Simulation summary

At the BEEF-vdW level, tetragonal Cs2ThI4Br2 (space group I4/mmm, no. 139) (remark: doubtful: the cell and its end members may not have kept one structure) shows an energy of mixing ΔE_mix (reference states: Cs2ThI6 and Cs2ThBr6, both in space group Fm-3m) of 1.226 meV per atom.